DFT results

LDA predicts that SnPd8 (110) in I4/mmm (5.9 Å thick layer) has a density of states N(E) averaged over approximately E_F ± 0.2 eV of 1.305 states/eV per atom. HISS predicts that AlPd4 (001) in P2_13 (9.9 Å thick layer) has a density of states N(E) averaged over approximately E_F ± 0.2 eV of 0.236 states/eV per atom.